AlN (P42/mnm) (-1.5% uniaxial strain along [110]) was studied in DD-RSH-CAM, where its calculated band gap equals 6.1 eV. When unstrained AlN (P63mc) is measured, the band gap is 6.23 eV (300 K).
RbKS5 (Cm) (pressurized to 4.5 GPa) was studied in LDA, where its calculated band gap equals 0.8 eV.
LiAg2SbS4 (I-4) (-1% uniaxial strain along [110]) was studied in HSE, where its calculated band gap equals 2.0 eV.
Within vdW-DF-C09, Mg6HgO7 (Immm) is found to have a calculated band gap of 1.1 eV.
Pt4S3Se5 (P3m1) (+1% isotropic strain within the (0001) plane) was studied in rev-vdW-DF2, where its calculated band gap equals 0.0 eV.
Within PBEsol+D3(BJ), wurtzite InSb ([0001]–[1-100] shear strain: +3%) (remark: doubtful: the gap is so narrow that the bands may be crossed or inverted) is found to have a calculated band gap of 0.0 eV. Experiment gives unstrained InSb (sphalerite, F-43m) a band gap of 0.17 eV (300 K, direct).
Na2BaO2 (P-3m1) was studied in HSE, where its calculated band gap equals 4.2 eV.
CdZn4SSe4 (R3m) was studied in HSE, where its calculated band gap equals 1.9 eV.
Within HSE, MgAl2Te4 (P-42m) is found to have a calculated band gap of 2.3 eV.
Au3CuAg2 (C2/m) (+3% uniaxial strain along [010]) was studied in HSE12s+SOC, where its calculated band gap equals 0.0 eV.
Within HSE, Sc2N (P63mc) (+3.6% biaxial strain in the (11-20) plane) is found to have a calculated band gap of 0.0 eV.
SrPb2Te3 (P-3m1) was studied in r²SCAN, where its calculated band gap equals 1.6 eV.
Within DD-r2SCANH, theta-Al2O3 is found to have a calculated band gap of 8.4 eV. In the lab, Al2O3 (C2/m) shows a band gap of 7.4 eV (θ).
Within HISS, Co2Al2SiGe (Imma) is found to have a calculated band gap of 0.0 eV.
LiSr2CuSb2 (P-6m2) was studied in GGA-PBEsol, where its calculated band gap equals 0.3 eV.
Within GW (G₀W₀@PBE), ZnAl2TiO6 (R3) is found to have a calculated band gap of 5.5 eV.
Within HSE, MnPt5 (Cmmm) (+2% isotropic strain within the (010) plane) is found to have a calculated band gap of 0.0 eV.
Within HSE, NbTiAl (Imma) is found to have a calculated band gap of 0.0 eV.
Within GGA-PBEsol, WV2Si6 (C222) is found to have a calculated band gap of 0.0 eV.
BaTiO3 (R-3) (fixed BaZrO3 cell) was studied in LDA, where its calculated band gap equals 3.3 eV. As measured, unstrained BaTiO3 (tetragonal, P4mm) has a band gap of 3.2 eV (approximate).
NiAl3 (Cmcm) was studied in LDA, where its calculated band gap equals 0.0 eV. Experimentally, NiAl3 (Pnma) has a band gap of 0 eV (metallic, no gap).
double perovskite Sr2AlTaO6 (Fm-3m) was studied in v2-sregTM, where its calculated band gap equals 3.8 eV.
Ti2Ru3IrAl2 (P4/mmm) was studied in r²SCAN, where its calculated band gap equals 0.0 eV.
Na2TlInF6 (R3) ([0001]–[11-20] shear strain: +4.5%) was studied in CAM-B3LYP, where its calculated band gap equals 8.1 eV.